Calculated properties

Ca3WO6 (calcium tungsten oxide) [R-3, rhombohedral], hole transport
functional: HSE06+SOC
remark: The holes are so heavy that they may hop rather than move in bands, which the calculation assumes
S at carrier concentration 1e+18 cm⁻³ and T = 900 K: 856 uV/K
S at carrier concentration 1e+19 cm⁻³ and T = 900 K: 658 uV/K
S at carrier concentration 1e+20 cm⁻³ and T = 900 K: 459 uV/K
S at carrier concentration 1e+21 cm⁻³ and T = 900 K: 261 uV/K

RbSc(SeO3)2 [P63mc, hexagonal]
functional: DFT-r2SCAN
refractive index for light polarized perpendicular to the c axis: 1.839
refractive index nc (E ∥ c): 1.613